{"compound": "decomposition of adsorbed Ta(NH₂)I₃ to adsorbed Ta(NH₂)I₂ and adsorbed I on the nitrogen-terminated (101̄1) face of ε-TaN", "method": "rev-vdW-DF2", "remark": "further bonds break past the saddle", "dTS(Ta-I), breaking bond [Å]": 3.41, "transition-state imaginary-mode wavenumber with immobile slab atoms, sign dropped [1/cm]": 34, "Bader charge on the adsorbate in the transition state (net) [e]": -0.51, "zero-point energy correction to the forward activation energy [eV]": 0.00}